Computed values

When Sb substituting for Se (Sb_Se) (site 2 of 2) in Pb8SSe6Te (Cmmm) (site fraction 1/12) is calculated with MACE-MPA-0 (machine-learned potential), the substitution energy is 1.69 eV.
When Ga substituting for Pt (next to 8 Al and 4 Pt) in MnPt3Al2 (P4/mmm) (1 in 12) is calculated with DFT-r2SCAN, the substitution energy is 2.21 eV.
When As substituting for O (As_O) (site 6 of 6) in Sr4Hf3ZrO12 (P-1) (site fraction 1/24) is calculated with DFT-r2SCAN (remark: doubtful: two programs disagree under PBEsol), the substitution energy is 8.46 eV.
When Sn substituting for C (Sn_C) in manganese carbonate (MnCO3) (P2/c) (site fraction 1/6) is calculated with r2SCAN+rVV10 (remark: not the ground state; doubtful: it includes the strain energy of another functional's geometry), the substitution energy is 1.23 eV.
We ran DFT-HSE06 on Pb substituting for In (Pb_In) (site 1 of 3) in Sr2In3 (C2/m) (site fraction 1/18) (remark: doubtful: it includes the strain energy of another functional's geometry) and found that its substitution energy is -0.22 eV.
We ran rVV10 on Sc substituting for Ta (Sc_Ta) (site 1 of 2) in 4Hb-tantalum diselenide (site fraction 1/16) (remark: doubtful: the cells may differ in a second way, such as a distortion that only some of them made, so their differences needn't come from the stated change) and found that its substitution energy is -2.00 eV.
We ran DFT-r2SCAN on Au substituting for Ir (Au_Ir) (site 1 of 4) in Ti2Ir9Co (P4/mmm) (site fraction 1/36) (remark: not the ground state; doubtful) and found that its substitution energy is 0.91 eV.
When Lu substituting for Zr in Ti2ZrMoC4 (R3m) (1 in 4) is calculated with DFT-HSE06, the substitution energy is 1.21 eV.
We ran DFT-HSE06 on Zn substituting for In (Zn_In) in InFeB2O6 (R-3) (site fraction 1/4) (remark: not the ground state; doubtful: it includes the strain energy of another functional's geometry) and found that its substitution energy is 3.13 eV.
When Hf substituting for Nb (Hf_Nb) (next to 12 Co, 1 Nb and 3 Pt) in Nb3Co8Pt (P3m1) (site fraction 1/9) is calculated with DFT-PBEsol (remark: not the ground state), the substitution energy is -0.65 eV.
When Zn substituting for Mg (Zn_Mg) (site 1 of 2) in Mg3CrPt12 (P4/mmm) (site fraction 1/6) is calculated with DFT-PBEsol, the substitution energy is 1.00 eV.
When Mn substituting for W (Mn_W) in ω-tungsten diboride (site fraction 1/16) is calculated with r2SCAN+rVV10, the substitution energy is 0.68 eV.